Calculated properties

Compound & Space group & Theory & Formation energy from the elements [eV per atom] \\
\hline
MgCu$_{2}$SiSe$_{4}$ & Pmn2$_{1}$, #31 & r2SCANh & -0.70 \\
InCuGeS$_{4}$ & I$\bar{4}$, #82 & r2SCAN+rVV10 & -0.55 \\
Co$_{6}$Sr$_{7}$O$_{19}$ & P2/c, #13 & r2SCAN & -2.09 \\
InTe3 & Im-3 & r2SCAN & -0.04 \\
SnCdAg$_{2}$Te$_{2}$Se$_{2}$ & Fmm2, #42 & r2SCAN & -0.33 \\
UNaF$_{6}$ & Fm$\bar{3}$m, #225 & r2SCAN+rVV10 & -3.65 \\
Zn5SeS4 & I-4 & r2SCAN & -0.95 \\
Ni$_{3}$Co$_{4}$ & P6$_{3}$/m, #176 & PBEsol & -0.01 \\